DFT results

compound; space group; theory; result
Os2TlRb3O8; P-3m1; DFT-r2SCAN; "electron density of states mass 8.9 m_e; effective density of conduction states at 300 K 6.7e+20 per cm³; distance to the next conduction band of its spin 0.01 eV; hole mass 28 m_e; hole density of states mass 18 m_e; effective density of valence states at 300 K 1.9e+21 per cm³"
InPO4·H2O; P-1; DFT-r2SCAN; "electron density of states mass 0.47 m_e; effective density of conduction states at 300 K 8e+18 per cm³; distance to the next conduction band 1.63 eV; hole mass 5.9 m_e; hole density of states mass 6.6 m_e; effective density of valence states at 300 K 4.2e+20 per cm³"
CsSrI3 (cesium strontium iodide); Cmcm; r2SCAN+rVV10; "electron density of states mass 0.69 m_e; effective density of conduction states at 300 K 1.4e+19 per cm³; distance to the next conduction band 0.12 eV; hole mass 2.4 m_e; hole density of states mass 4.5 m_e; effective density of valence states at 300 K 2.4e+20 per cm³"
VBaO3Cl; Pnma; DFT-r2SCAN; "electron density of states mass 3.8 m_e; effective density of conduction states at 300 K 1.8e+20 per cm³; distance to the next conduction band 0.00 eV; hole mass 3.6 m_e; hole density of states mass 8.2 m_e; effective density of valence states at 300 K 5.9e+20 per cm³"
Tc2Y2O7; Fd-3m; DFT-r2SCAN; "electron density of states mass 6.5 m_e; effective density of conduction states at 300 K 4.1e+20 per cm³; distance to the next conduction band of its spin 0.00 eV; hole mass 4.4 m_e; hole density of states mass 4.5 m_e; effective density of valence states at 300 K 2.4e+20 per cm³"
RePaCo2O8; Cmmm; r2SCAN+U; "electron density of states mass 4.0 m_e; effective density of conduction states at 300 K 2e+20 per cm³; distance to the next conduction band of its spin 0.37 eV; hole mass 3.4 m_e; hole density of states mass 8.6 m_e; effective density of valence states at 300 K 6.3e+20 per cm³"
PaCuBO5; C2/c; DFT-r2SCAN; "electron density of states mass 5.8 m_e; effective density of conduction states at 300 K 3.5e+20 per cm³; distance to the next conduction band of its spin 0.04 eV; hole mass 4.7 m_e; hole density of states mass 6.7 m_e; effective density of valence states at 300 K 4.4e+20 per cm³"
PuSm2Ca3N6; C2/m; DFT-r2SCAN; "electron density of states mass 7.0 m_e; effective density of conduction states at 300 K 4.6e+20 per cm³; distance to the next conduction band of its spin 0.03 eV; distance to the conduction bottom of the other spin 0.56 eV; hole mass 1.4 m_e; hole density of states mass 1.4 m_e"
Gd(OH)2I; P21/m; r2SCAN+rVV10; "electron density of states mass 43 m_e; effective density of conduction states at 300 K 7.1e+21 per cm³; distance to the next conduction band of its spin 0.00 eV; hole mass 0.86 m_e; hole mass within layers 0.60 m_e; hole density of states mass 1.4 m_e"
CoIn2O4; Fd-3m; r2SCAN+U; "electron density of states mass 0.27 m_e; effective density of conduction states at 300 K 3.5e+18 per cm³; distance to the next conduction band of its spin 1.78 eV; hole mass 4.3 m_e; hole density of states mass 12 m_e; effective density of valence states at 300 K 1e+21 per cm³"
Pr2ZrS5; Pnma; DFT-r2SCAN; "electron density of states mass 0.65 m_e; effective density of conduction states at 300 K 1.3e+19 per cm³; distance to the next conduction band 0.44 eV; hole mass 0.66 m_e; hole density of states mass 0.64 m_e; effective density of valence states at 300 K 1.3e+19 per cm³"
Yb4Ge3O9F6; Cmcm; DFT-r2SCAN; "electron density of states mass 21 m_e; effective density of conduction states at 300 K 2.4e+21 per cm³; distance to the next conduction band of its spin 0.00 eV; distance to the conduction bottom of the other spin 3.78 eV; hole density of states mass 14 m_e; effective density of valence states at 300 K 1.3e+21 per cm³"
Sr5Na2Cl12; C2/m; r2SCAN+rVV10; "electron density of states mass 0.46 m_e; effective density of conduction states at 300 K 7.9e+18 per cm³; distance to the next conduction band 0.41 eV; hole mass 2.4 m_e; hole density of states mass 5.4 m_e; effective density of valence states at 300 K 3.1e+20 per cm³"
TaPtCuO6; P42nm; DFT-r2SCAN; "electron density of states mass 5.9 m_e; effective density of conduction states at 300 K 3.6e+20 per cm³; distance to the next conduction band of its spin 0.00 eV; hole mass 3.8 m_e; hole density of states mass 6.6 m_e; effective density of valence states at 300 K 4.2e+20 per cm³"
CaZnOS (calcium zinc oxysulfide); P63mc; DFT-r2SCAN; "electron density of states mass 0.29 m_e; effective density of conduction states at 300 K 3.9e+18 per cm³; distance to the next conduction band 0.58 eV; hole mass 1.0 m_e; hole density of states mass 1.8 m_e; effective density of valence states at 300 K 6.1e+19 per cm³"
ZrCu2Te2Se; C2/m; DFT-r2SCAN; "electron density of states mass 1.4 m_e; effective density of conduction states at 300 K 4e+19 per cm³; distance to the next conduction band 0.44 eV; hole mass 0.35 m_e; hole density of states mass 0.55 m_e; effective density of valence states at 300 K 1e+19 per cm³"